First-principles data

| Compound | Symmetry | System | Method | Result |
|---|---|---|---|---|
| cubic WIr3 | Pm-3m, #221 | - | OFR2 | average DOS within approximately ±0.2 eV of the Fermi level 0.696 states/eV per atom; mean Fermi speed 4.587 10⁵ m/s |
| rhombohedral BaPdAlIn | R3m, #160 | with the lattice vectors of BaPdZnIn | r2SCAN-L | average DOS within approximately ±0.2 eV of the Fermi level 0.755 states/eV per atom; mean Fermi speed 3.836 10⁵ m/s |
| tetragonal Ru2IrNi2Al5 | P4mm, #99 | under uniaxial strain of -3% in the [100] direction | GGA-PBEsol | average DOS within approximately ±0.2 eV of the Fermi level 0.448 states/eV per atom; energy relative to the unstrained structure 8.131 meV atom⁻¹; uniaxial stress σ (positive in tension) -7.138 GPa |
| tetragonal MgNi2Al | P4/mmm, #123 | under uniaxial strain of +2.25% in the [110] direction | r²SCAN | average DOS within approximately ±0.2 eV of the Fermi level 0.538 states/eV per atom; mean Fermi speed 4.947 10⁵ m/s; energy relative to the unstrained structure 3.085 meV atom⁻¹; uniaxial stress σ (positive in tension) 3.762 GPa |